Q: What does r2SCAN give for Ag4TiTa3O12 [R-3]?
A: The volume is 11.8 Å3/atom.

Q: What does r2SCAN+rVV10 give for Na2MnCl6 [R-3]?
A: The density ρ is 2.56 g/cm3 and the E_coh is 3.14 eV atom⁻¹.

Task: estimate the r2SCAN+U result for Cs2Ni2(TeO3)3 [R3m].
Answer: volume 17.4 Å3/atom

Task: estimate the HSE06 result for LiCuHgBr4 [I-4].
Answer: calculated lowest direct bandgap 2.10 eV

Q: What does r2SCAN+D4 give for AlSb2Se2Br5 [P-1]?
A: The lattice energy is 203.6 kJ mol⁻¹.

Task: estimate the HSE06 result for Cu7B6S6 [R-3].
Answer: volume 14.6 Å3/atom

Task: estimate the r2SCAN result for Ba2NiSnO6 [Fm-3m].
Answer: E_f -1.96 eV atom⁻¹

Q: What does PBE give for MgH2P2O5 [I41]?
A: The volume is 31.9 Å3/atom.